Compound; System; Functional; Remark; Electron affinity [eV]
PtS2; sheet; HSE06@PBE; -; 4.3
Ga6TeSe2S3; free-standing 2D crystal, uniaxial Δa/a0 = +1.6%, with a the shortest lattice vector; r²SCAN; doubtful; 4.0
ZrPtS4; free-standing 2D crystal, uniaxial Δa/a0 = +0.8%, with a the shortest lattice vector; GGA-PBE; -; 5.2
HfS2; free-standing 2D crystal, uniaxial Δa/a0 = -2%, with a the shortest lattice vector; GGA-PBEsol; -; 5.3
TiSSe; sheet, on the lattice of HfSSe; LDA; doubtful; 5.5
Bi2Te2Se; sheet; HSE06@PBE; -; 4.2
PbPS3; free-standing 2D crystal; SCAN; -; 4.1
PbO; free-standing 2D crystal; GGA-PBE; -; 2.0